First-principles data

Calculations on HF2⁻ attack on Si(OH)3-OH in aqueous solution with Si–O bond cleavage (no further explicit waters, etchant at 1 mol/L, associative path) with r2SCAN-D4/SMD//B3LYP-D4 (remark: this method missed its lab check; with so few waters the separated reactants lie too high, so the etchant seems too reactive) yield a G(reactant complex) − G(separated reactants) at 25 °C of -15.0 kJ mol⁻¹, a Gibbs free energy of the first transition state (Si-F bond formation) relative to the separated reactants at 25 °C of 27.4 kJ mol⁻¹, a G_rel of the intermediate (adduct, 25 °C, separated reactants as reference) of 7.3 kJ mol⁻¹, a ΔG(separated reactants → TS2) for Si–O bond cleavage with transfer of hydrogen at 25 °C of 14.8 kJ mol⁻¹ and a relative free energy of the product complex (PC) at 25 °C, with the sum of the isolated reactants set to zero of -29.8 kJ mol⁻¹. With ωB97M-V/SMD//B3LYP-D4, we obtain for the H3O⁺-promoted hydrolysis of the Si–N bond of the Si3N4 model cluster Si(NH2)3-NHSiF3 in water (explicit solvation by 3 further H2O, 1 mol dm⁻³ etchant, by an associative mechanism) (remark: this method missed its lab check) a G(reactant complex) − G(separated reactants) at 25 °C of -16.9 kJ mol⁻¹, a free energy of intermediate 1 (adduct) at 25 °C with respect to the separated reactants of -21.6 kJ mol⁻¹, a free energy of the second transition state (3 hydrogen transfers) with respect to the isolated reactants at 25 °C of -4.3 kJ mol⁻¹, a G(INT2, adduct) − G(separated reactants) at 25 °C of -67.2 kJ mol⁻¹, a free energy of the Si–O bond-forming transition state TS3 relative to the isolated reactants at 25 °C of -18.9 kJ mol⁻¹ and a ΔG(separated reactants → adduct IM3) at 25 °C of -32.2 kJ mol⁻¹. Calculations on the Si(NH2)3-NH2 + NH4⁺/HF2⁻ reaction in water (Si–N cleavage, silicon nitride cluster model) (associative reaction path, 1 M etchant as a preformed complex, 3 added explicit waters) with PBE0-D3(BJ)/SMD//B3LYP-D4 (remark: this method missed its lab check) yield a G(reactant complex) − G(separated reactants) at 25 °C of -1.3 kJ mol⁻¹, a Gibbs free energy of the first transition state (Si-F bond formation) relative to the separated reactants at 25 °C of 24.6 kJ mol⁻¹, a free energy of intermediate 1 (adduct) at 25 °C with respect to the separated reactants of -33.4 kJ mol⁻¹, a Gibbs free energy of the second transition state (H transfer) relative to the separated reactants at 25 °C of -23.7 kJ mol⁻¹, a G(INT2, adduct) − G(separated reactants) at 25 °C of -38.0 kJ mol⁻¹ and a G(TS3, Si-N breaking) − ΣG(isolated reactants) at 25 °C of -12.0 kJ mol⁻¹. Calculations on the Si(NH2)2F-NHSiH3 + H2O reaction in aqueous solution (Si–N cleavage, silicon nitride cluster model) (1 further explicit water, in pure water, associative path) with r2SCAN-D4/SMD//B3LYP-D4 (remark: this method missed its lab check) yield a G(reactant complex) − G(separated reactants) at 25 °C of 12.5 kJ mol⁻¹, a first transition-state Gibbs energy referenced to infinitely separated reactants (silicon–oxygen bond formation and 2 hydrogen transfers, 25 °C) of 55.2 kJ mol⁻¹, a free energy of intermediate 1 (adduct) at 25 °C with respect to the separated reactants of -34.8 kJ mol⁻¹, a G(INT2, adduct) − G(separated reactants) at 25 °C of 25.7 kJ mol⁻¹, a ΔG(separated reactants → adduct IM3) at 25 °C of 13.2 kJ mol⁻¹ and a fourth transition-state free energy with respect to infinitely separated reactants (silicon–nitrogen bond cleavage, 25 °C) of 22.2 kJ mol⁻¹. Calculations on Ge-Si hydrolysis aided by F⁻ (aqueous, SiGe modeled as the cluster Ge(SiH3)(OH)2-SiH3) (explicit solvation by 3 further H2O, 1 mol dm⁻³ etchant, by an associative mechanism) with ωB97M-V/SMD//B3LYP-D4 (remark: this method missed its lab check) yield a G(reactant complex) − G(separated reactants) at 25 °C of 18.0 kJ mol⁻¹, a first transition-state Gibbs energy referenced to infinitely separated reactants (germanium–oxygen bond formation and 3 hydrogen transfers, 25 °C) of 87.2 kJ mol⁻¹, a free energy of intermediate 1 (adduct) at 25 °C with respect to the separated reactants of 78.6 kJ mol⁻¹, a ΔG(isolated reactants → transition state 2) for cleavage of the Ge–Si bond at 25 °C of 133.2 kJ mol⁻¹, a G(INT2) − G(separated reactants) at 25 °C (bond broken, new group on the center) of 128.5 kJ mol⁻¹ and a relative free energy of the product complex (PC) at 25 °C, with the sum of the isolated reactants set to zero of -10.6 kJ mol⁻¹. Calculations on aqueous Ge-Si scission with F⁻ as the etching species (GeH3-SiH3 cluster for SiGe) (reactants plus 3 explicit H2O, etchant conc. 1 M, direct non-adduct route) with ωB97M-V/C-PCM//B3LYP-D4 (remark: this method missed its lab check) yield a G(reactant complex) − G(separated reactants) at 25 °C of 41.7 kJ mol⁻¹, a Gibbs energy of the first intermediate relative to the separated reactants (with the bond broken and a new group on the center, 25 °C) of 158.9 kJ/mol, a G(INT2) − G(separated reactants) at 25 °C (bond broken, new group on the center) of 145.5 kJ mol⁻¹, a relative Gibbs energy of the third transition state (hydrogen transfer, 25 °C, separated reactants = 0) of 156.9 kJ mol⁻¹ and a relative free energy of the product complex (PC) at 25 °C, with the sum of the isolated reactants set to zero of 44.3 kJ mol⁻¹. Calculations on the aqueous cleavage of the Si-O bond of Si(OH)3-OAl(OH)3⁻ (a cluster model of a silicate of Al) by HF with H3O⁺ (associative reaction path, 1 M etchant as a preformed complex, 3 added explicit waters) with PBE0-D3(BJ)/SMD//B3LYP-D4 (remark: this method missed its lab check; includes the metal's uptake of water; the metal may hold too few waters; forms with a further bridge, which can be much lower, were left out) yield a G(reactant complex) − G(separated reactants) at 25 °C of -48.2 kJ mol⁻¹, a Gibbs free energy of the first transition state (Si-F bond formation) relative to the separated reactants at 25 °C of 12.6 kJ mol⁻¹, a free energy of intermediate 1 (adduct) at 25 °C with respect to the separated reactants of -1.1 kJ mol⁻¹, a G(INT2, adduct) − G(separated reactants) at 25 °C of -19.0 kJ mol⁻¹, a relative Gibbs energy of the third transition state (hydrogen transfer, 25 °C, separated reactants = 0) of 2.4 kJ mol⁻¹ and a ΔG(separated reactants → adduct IM3) at 25 °C of -4.1 kJ mol⁻¹. Calculations on aqueous Si–O bond cleavage by H2O, assisted by NH3, in the low-k organosilicate model cluster Si(CH3)(OH)2-OSiH3 (explicit solvation by 3 further H2O, 1 mol dm⁻³ etchant, by an associative mechanism) with ωB97M-V/C-PCM//B3LYP-D4 (remark: this method missed its lab check) yield a G(reactant complex) − G(separated reactants) at 25 °C of 23.6 kJ mol⁻¹, a G(TS1) − G(separated reactants) for Si–O bond formation with H transfer at 25 °C of 65.3 kJ mol⁻¹, a G_rel of the intermediate (adduct, 25 °C, separated reactants as reference) of 65.0 kJ mol⁻¹, a ΔG(isolated reactants → transition state 2) for cleavage of the Si–O bond at 25 °C of 73.0 kJ mol⁻¹ and a relative free energy of the product complex (PC) at 25 °C, with the sum of the isolated reactants set to zero of 29.7 kJ mol⁻¹. Calculations on the HF-induced Ge-Ge cleavage of the SiGe model cluster Ge(SiH3)2(OH)-GeH3 in water (reactants plus 3 explicit H2O, etchant conc. 1 M, direct non-adduct route) with ωB97M-V/C-PCM//B3LYP-D4 (remark: this method missed its lab check) yield a G(reactant complex) − G(separated reactants) at 25 °C of 22.6 kJ mol⁻¹, a G(TS) − G(separated reactants) at 25 °C for forming Ge-F, breaking Ge-Ge and transferring 4 H of 144.3 kJ mol⁻¹ and a relative free energy of the product complex (PC) at 25 °C, with the sum of the isolated reactants set to zero of 11.6 kJ mol⁻¹. Calculations on Si–O bond cleavage in Si(OH)F2-OSiH3 (a cluster model of SiO2) by H2O2 in aqueous solution with the reagent's O–O bond left intact (explicit solvation by 3 further H2O, 1 mol dm⁻³ etchant, by an associative mechanism) with DLPNO-CCSD(T)/CBS//B3LYP-D4 plus ωB97M-V/SMD solvation (remark: this method missed its lab check) yield a G(reactant complex) − G(separated reactants) at 25 °C of 29.9 kJ mol⁻¹, a G(TS1) − G(separated reactants) for Si–O bond formation with H transfer at 25 °C of 60.1 kJ mol⁻¹, a free energy of intermediate 1 (adduct) at 25 °C with respect to the separated reactants of 54.0 kJ mol⁻¹, a Gibbs free energy of the second transition state (H transfer) relative to the separated reactants at 25 °C of 79.7 kJ mol⁻¹, a G(INT2, adduct) − G(separated reactants) at 25 °C of 77.1 kJ mol⁻¹ and a G(TS3, Si-O breaking) − ΣG(isolated reactants) at 25 °C of 76.0 kJ mol⁻¹. With LC-ωPBE-D3(BJ)/SMD//B3LYP-D4, we obtain for the aqueous oxidation of the Si-Si bond of SiH-Si under the dimer of a nine-atom cage cut from Si(100) and capped with H (a cluster model of silicon) by HO2⁻ (explicit solvation by 3 extra waters, 1 molar etchant, oxidation in more than one elementary step) (remark: this method missed its lab check) a G(reactant complex) − G(separated reactants) at 25 °C of 14.4 kJ mol⁻¹, a ΔG(INT) vs. separated reactants (bond intact, 25 °C) of 23.8 kJ mol⁻¹, a Gibbs free energy change from the free reactants to the second transition state (Si–O bond forms as the Si–Si and O–O bonds break) at 25 °C of 75.3 kJ mol⁻¹ and a relative free energy of the product complex (PC) at 25 °C, with the sum of the isolated reactants set to zero of -470.0 kJ mol⁻¹. Calculations on the aqueous cleavage of the Si-H bond of SiH(SiH3)2-H (a cluster model of silicon) by HF with HCl (3 additional explicit water molecules, 1 M preassociated etchant, direct pathway without adduct formation) with LC-ωPBE-D3(BJ)/SMD//B3LYP-D4 (remark: this method missed its lab check) yield a G(reactant complex) − G(separated reactants) at 25 °C of 27.8 kJ mol⁻¹, a free energy barrier measured from the isolated reactants at 25 °C for forming Si–F and breaking Si–H with 3 H transfers of 98.5 kJ mol⁻¹ and a relative free energy of the product complex (PC) at 25 °C, with the sum of the isolated reactants set to zero of -37.8 kJ mol⁻¹.